Computed values

## surface reaction SiCl4* → SiCl3* + Cl* on CsCl-type RuSi (110), Ru/Si-terminated, carrying 12.3 F per nm² beforehand, 0.97 nm² surface supercell
harmonic transition-state theory on RPBE//rev-vdW-DF2 results
remark: the surface itself rearranges; the layer rearranges into a lower form than its reference; an adsorbed state may be short-lived; the layer has a lower arrangement that the search missed; counts from the reactant's rearranged layer; the top may be too high, as its layer is in a higher form than the reactant's; may include a further rebuilding of the surface; only an estimate, as no saddle converged; DFT didn't follow the whole path; the reactant is unbound in this method, so this means little
log10 of the forward rate constant in s⁻¹ (200 °C): -45.7
log10 of the forward rate constant in s⁻¹ (300 °C): -35.9
log10 of the forward rate constant in s⁻¹ (400 °C): -29.0

## layered hexagonal GaN alloyed with Ca and Ti (8.33% and 8.33% of the cation sublattice, respectively), flat layers imposed, film constrained in plane to the (0001) net of the wurtzite phase, equibiaxial strain +2%, alloy modeled by one Ga40Ca4Ti4N48 SQS
r²SCAN results
remark: not checked against measurements
energy relative to the wurtzite film: 363.5 meV per formula unit

## zirconium nitride (space group #225), Cr-for-Zr substitution, element-rich limits at μi = μi(pure element) or where a vacancy formation energy reaches zero, other compounds neglected
optB86b-vdW on r²SCAN geometries results
remark: not checked against measurements
solution energy (Zr-rich, Cr from bulk Cr): 3.08 eV
solution energy (N-rich, Cr from bulk Cr): 0.27 eV

## aqueous cleavage of the Sn-O bond of Sn(CH3)(OH)2-OSn(OH)2CH3 (a cluster model of a tin-oxo resist) by HF2⁻ with NH4⁺, via initial addition of the incoming ligand to the metal, 1 M etchant as a preformed complex, 3 added explicit waters
LC-ωPBE-D3(BJ)/SMD//B3LYP-D4 results
remark: this method missed its lab check; the metal has fewer neighbors than in many solids, so may react far more easily than its film; the metal may hold too few waters; ωB97M-V's barriers on metals are below measured ones; forms with a further bridge, which can be much lower, were left out
Gibbs energy barrier at 25 °C (largest rise from the reactants or any minimum reached first): 33.3 kJ/mol
log10 of the Eyring rate per bond in s⁻¹ (25 °C, 1 mol/L of preassociated etchant): 7.0

## V_O + S near the interface of a-SiO2 on a-InGaZnO4, 0.3 Å deep in a-SiO2, measured from interface 1
HISS results
remark: one site in one model; the passivant doesn't stay bonded at the defect; includes a wider rearrangement of the stack; an unsure charge correction; its depth differs with its charge; the same calculation in HSE06 missed its lab check
transition level above valence band of amorphous InGaZnO4 (+6/+5): 0.17 eV
transition level above valence band of amorphous InGaZnO4 (+5/+4): 0.76 eV

## the reaction CH3CHCH* → CH3CCH* + H* on Al/Ru-terminated RuAl(110)
RPBE//rev-vdW-DF2 results
remark: the saddle is mainly another motion than the bond's breaking
activation barrier from the adsorbed reactant: 0.51 eV

## wurtzite AlN (space group P63mc), Pb on Al's site, charge -1
HSE06 (partly with r²SCAN force constants) + T-matrix results
remark: not checked against measurements; the defect's scattering is probably a little low; a charged defect's resonance can depend on the cell's size
lowest resonant phonon-scattering frequency (sharp or broad, from the scattering phase shifts): 2.2 THz

## bare Mo(110), band of the up-and-down vibration of H bonded to three Mo (mixed with the in-plane vibration of H bonded to three Mo; the lower in wavenumber of 2 such; one mode per cell) at the reacting site before the step SiH2* → SiH* + H* (earlier: SiH4 dissociates at its bond to H, then the fragment gives H to the face), 1.1 nm² cell
rev-vdW-DF2 results
remark: not checked against measurements
infrared intensity (per cell, field normal to the surface): 0.0 km/mol

## non-crystalline Al2O3 layer over a non-crystalline InGaZnO4 underlayer, O atom (bonded to 1 Ga at 1.81 Å, 1 Zn at 1.91 Å and 1 In at 2.21 Å; 5.6 Å from the defect's centre; 1.7 Å into the amorphous InGaZnO4 from the interface) at an O vacancy with added 2 H (charge +4; 1.9 Å into the amorphous InGaZnO4 from the interface) in a stack
HSE06 ΔSCF results
remark: atoms' shifts narrowly missed their lab check; one small model of the interface; includes a wider rearrangement of the stack; atoms move off their sites; the passivant doesn't stay bonded at the defect
core-level O 1s binding-energy shift (relative to the same atom without the defect): 1.09 eV

## a-SiOₓ (x = 1.5, Si44O66 model), one NH3 molecule, energetically preferred site in one glass model, centered 2.47 Å from the nearest atom of the unperturbed network, closest approach N–Si at 2.18 Å
PBE0-D3(BJ) on r²SCAN+rVV10 geometries results
remark: not checked against measurements; the glass is a bond-switching model
solution energy (from the free gas, negative if bound): -0.68 eV

## interstitial H in amorphous In-Sn oxide (In:Sn = 5:1)
HSE results
remark: a learned potential made the glass; not checked against measurements
standard deviation over sites of the lowest single-hop barrier (charge +1, the proton moves to another O): 0.17 eV

## ordered Hf0.5Zr0.5O2 (space group #7), Mg-for-Hf substitution paired with an O vacancy, O site, 2 Hf + 2 Zr neighbours at a mean 2.19 Å, net moment 1 μB at charge -1 and 0 μB at charge -2, metastable form at charge -1
HSE results
remark: such barriers missed their lab check, and real ones can be far lower
classical capture barrier from the configuration-coordinate curves (electron capture at charge -1): 0.05 eV
Marcus capture barrier (electron capture at charge -1): 0.04 eV

## bare InP(110), etch step *InCl2 + Cl2(g) → *InCl2-Cl + Cl (on 1 P), where Cl is shared with In (Cl2 splitting its Cl-Cl bond; once the site has reacted with 2 Cl2), 1.47 nm² cell
transition-state theory on ωB97M-V//r²SCAN+rVV10 results
remark: not checked against measurements; a barrierless path may exist; a higher saddle may lie on the way; a lower path may exist; the reference surface relaxed to a lower form; the saddle covers only a later part of the step
log10 of the rate constant of crossing the barrier in s⁻¹ (from the start of the path, 25 °C): -4.0
log10 of the rate constant of crossing the barrier in s⁻¹ (from the start of the path, 250 °C): 3.0
log10 of the rate constant of crossing the barrier in s⁻¹ (from the start of the path, 600 °C): 6.8

## hydroxylated α-cristobalite SiO2(101) (single silanols, 4.9 OH/nm²), band of the bend of OH bonded to Si (mixed with the Si-O stretch of OH bonded to Si; motion of the slab's own bonds; the lower in wavenumber of 2 such; 2 modes per cell) at the reacting site after the step O-SiMe3* + MoO2Cl2 → O-MoO2Cl* + SiMe3Cl (earlier: SiMe3(NMe2) binds at O-H and loses NMe2 as HNMe2), 1.6 nm² supercell
GGA-PBEsol results
remark: not checked against measurements; the product may have lower forms; less sure, as it couples to atoms that were held; rough, from few k-points
infrared intensity (per cell, summed over both in-plane directions): 530 km/mol

## alpha-alumina, Y-for-Al substitution paired with a Zn-for-Al substitution, defect charge 0, electron spin 1/2, point symmetry ~C1
HSE results
net spin on all the Al atoms: -0.02 electrons
net spin on all the O atoms: 1.00 electrons
net spin on all the Y atoms: 0.01 electrons
net spin on all the Zn atoms: 0.01 electrons

## reaction HI* → H* + I* on Ir(111) precovered with 1.9 (Cp) per nm², 1.61 nm² surface supercell
rev-vdW-DF2 results
remark: this method missed its lab check on clean surfaces' barriers; the layer has a lower arrangement that the search missed; counts from the reactant's rearranged layer; the top may be too high, as its layer is in a higher form than the reactant's; the saddle is mainly another motion than the bond's breaking
reverse activation barrier from the separately adsorbed products: 2.03 eV